At the r2SCAN+U level, the titanium vanadium fluoride Ti2VF9 (space group P2/m) shows a formation energy from the elements of -3.51 eV per atom.

According to r2SCAN+rVV10, F4 I1 Rb1 (space group I4/mcm) has a formation energy from the elements of -2.08 eV per atom.

At the PBE0 level, Ba1 C1 O3 (space group R-3c) shows a formation energy from the elements of -2.33 eV per atom. Experiment gives Ba1 C1 O3 (witherite, Pnma) a formation enthalpy of -1213 kJ/mol (298 K).

According to PBE, the sodium manganese iron hydride Na2MnFeH6 (space group Fm-3m) has a formation energy from the elements of -0.02 eV per atom.